Calculated properties

According to r2SCAN+rVV10, the band of the torsion of OH bonded to Si (one mode per cell) at the reacting site after the step O-HfCl3* + N2H4 → O-HfCl2(NHNH2)* + HCl (earlier: HfCl4 binds at O-H and loses Cl as HCl) on α-cristobalite SiO2(101) with 4.9 single silanols per nm² (1.6 nm² cell) (remark: not checked against measurements; the product may have lower forms) has an infrared intensity per cell for polarization perpendicular to the surface of 4.0 km/mol.